When WMoO6 (Cmm2) (-1.5% uniaxial strain along [001]) is calculated with r²SCAN, the strain energy per atom is 0.973 meV atom⁻¹ and the uniaxial normal stress (compression negative) is -1.241 GPa. When SnSi<sub>2</sub>O<sub>6</sub> (C222) (+2% uniaxial deformation along [010]) is calculated with DFT-LDA, the strain energy per atom is 0.829 meV atom⁻¹ and the uniaxial normal stress (compression negative) is 0.959 GPa. When Al<sub>7</sub>Cu<sub>3</sub>Co<sub>2</sub>Ru<sub>2</sub> (P4mm) (ε<sub>biax</sub> = +2.4% in the (001) plane) is calculated with PET-OMat-S (machine-learned potential), the strain energy per atom is 9.048 meV atom⁻¹ and the mean in-plane stress (negative in compression) is 4.884 GPa. When cuprite (dicopper oxide) (+1.5% uniaxial deformation along [111]) is calculated with GGA-PBEsol, the strain energy per atom is 0.025 meV atom⁻¹ and the uniaxial normal stress (compression negative) is 0.096 GPa. We ran PET-OMAD-S+D3(BJ) (machine-learned potential) on SnRbCsI<sub>6</sub> (F-43m) (+0.75% uniaxial deformation along [111]) and found that its strain energy per atom is 0.205 meV atom⁻¹ and its uniaxial normal stress (compression negative) is 0.223 GPa. When cadmoselite (cadmium(II) selenide) (+1% uniaxial deformation along [0001], cell otherwise fixed) is calculated with Stillinger-Weber (force field), the strain energy per atom is 0.864 meV atom⁻¹ and the uniaxial normal stress (compression negative) is 0.997 GPa. When TiAs (P63/mmc) (-1% biaxial strain in the (0001) plane) is calculated with PET-OMat-S (machine-learned potential), the strain energy per atom is 1.764 meV atom⁻¹ and the mean in-plane stress (negative in compression) is -1.633 GPa. We ran SevenNet-l3i5 (machine-learned potential) on PdNiGe<sub>2</sub> (Pmn2<sub>1</sub>) (ε<sub>biax</sub> = -4.5% in the (001) plane) and found that its strain energy per atom is 23.08 meV atom⁻¹ and its mean in-plane stress (negative in compression) is -5.421 GPa. We ran GGA-PBEsol on Mg3CTe (Pm-3m) (+2.4% biaxial strain in the (001) plane) and found that its strain energy per atom is 8.809 meV atom⁻¹ and its mean in-plane stress (negative in compression) is 3.197 GPa. We ran PET-MAD-S 1.6 (machine-learned potential) on Zn<sub>2</sub>MgO<sub>3</sub> (I-4m2) (ε<sub>biax</sub> = +0.5% in the (100) plane) and found that its strain energy per atom is 0.387 meV atom⁻¹ and its mean in-plane stress (negative in compression) is 1.104 GPa. We ran PBE+D3(BJ) on LiC (Immm) (-1.5% uniaxial deformation along [001]) and found that its strain energy per atom is 0.711 meV atom⁻¹ and its uniaxial normal stress (compression negative) is -1.308 GPa. We ran PET-OMat-S (machine-learned potential) on Cr<sub>3</sub>Na<sub>3</sub>GeO<sub>8</sub> (P2/m) (-2% uniaxial deformation along [010]) and found that its strain energy per atom is 3.780 meV atom⁻¹ and its uniaxial normal stress (compression negative) is -5.359 GPa. When ZrMnO<sub>3</sub> (R-3) (-0.8% uniaxial deformation along [1-100]) is calculated with rigid-ion Morse (force field), the strain energy per atom is 0.488 meV atom⁻¹ and the uniaxial normal stress (compression negative) is -1.527 GPa. We ran GGA-PBEsol on ZrCo<sub>6</sub>SiGe<sub>5</sub> (P6mm) (ε<sub>biax</sub> = +3% in the (0001) plane) and found that its strain energy per atom is 23.59 meV atom⁻¹ and its mean in-plane stress (negative in compression) is 9.513 GPa. When ordered Sn<sub>0.4</sub>Ge<sub>0.2</sub>Si<sub>0.4</sub> (Imm2) (+1.2% uniaxial deformation along [100]) is calculated with PET-OMAD-S (machine-learned potential), the strain energy per atom is 0.757 meV atom⁻¹ and the uniaxial normal stress (compression negative) is 0.776 GPa. When GeSi<sub>2</sub>P<sub>4</sub> (P2<sub>1</sub>/m) (ε<sub>biax</sub> = +2.4% in the (100) plane) is calculated with PET-OMat-S (machine-learned potential), the strain energy per atom is 7.586 meV atom⁻¹ and the mean in-plane stress (negative in compression) is 2.290 GPa.